First-principles data

LDA run on W₂S₃Se (space group P6̄m2), P6̄m2 chemical order, 15% hetero-pairs (remark: doubtful: it includes the strain energy of another functional's geometry) finished: formation energy = -0.92 eV per atom
PBE+D4 run on Al₂AsSb (space group P3m1) finished: formation energy = -0.22 eV per atom
AM05 run on MAB phase Mo2AlB2 (space group Cmmm) (remark: doubtful: it includes the strain energy of another functional's geometry) finished: formation energy = -0.52 eV per atom
r2SCAN run on CrFeNi₂ (space group P4mm) (remark: doubtful) finished: formation energy = 0.13 eV per atom
vdW-DF-C09 run on MnPdNi₆ (space group P4/mmm) (remark: doubtful: it includes the strain energy of another functional's geometry) finished: formation energy = 0.01 eV per atom
PET-OMat-S (machine-learned potential) run on B2 TiAu (space group Pm-3m) finished: formation energy = -0.35 eV per atom
SevenNet-0 (machine-learned potential) run on Mg2Cd3Zn3O8 (space group P3m1) finished: formation energy = -1.57 eV per atom
rev-vdW-DF2 run on MgSn₅O₆ (space group P4mm) finished: formation energy = -1.61 eV per atom
LDA run on W2PtReS8 (space group P3m1) (remark: doubtful: it includes the strain energy of another functional's geometry) finished: formation energy = -0.54 eV per atom
SevenNet-l3i5 (machine-learned potential) run on HfZrNb2O8 (space group Pmm2) finished: formation energy = -2.79 eV per atom
PBEsol run on ScGa2AlSe6 (space group R3) finished: formation energy = -0.79 eV per atom
PBE+D3(BJ) run on Cd₂AsBr (space group R3m) finished: formation energy = -0.32 eV per atom
SCAN run on CsHg₄As₃ (space group P4/mmm) (remark: doubtful: it includes the strain energy of another functional's geometry) finished: formation energy = -0.03 eV per atom
rVV10 run on Cr₃AgN (space group P4̄m2) (remark: doubtful: it includes the strain energy of another functional's geometry) finished: formation energy = 0.04 eV per atom
MACE-MPA-0 (machine-learned potential) run on HfZrWN3 (space group P3m1) finished: formation energy = -1.19 eV per atom
PET-MAD-S 1.6 (machine-learned potential) run on WSSe (space group P3̄m1) (remark: doubtful: it includes the strain energy of another functional's geometry) finished: formation energy = -0.75 eV per atom